Calculated properties

When Cu4Sb4Se3STe4 (space group Pm) (-3% biaxial strain in the (001) plane, other dimensions held) is calculated with HSE06+D3(BJ), the computed band gap is 0.84 eV.

When Ge2CdO2I2 (space group C2/m) is calculated with DSH, the computed band gap is 3.15 eV.

Measurements on HgO (montroydite, Pnma) find a band gap of 1.9 eV. We ran DFT (LDA) on HgO (space group R3m) and found that its computed band gap is 0.00 eV.

We ran hybrid DFT (HSE06) on TiZnSn (space group P63/mmc) and found that its computed band gap is 0.00 eV.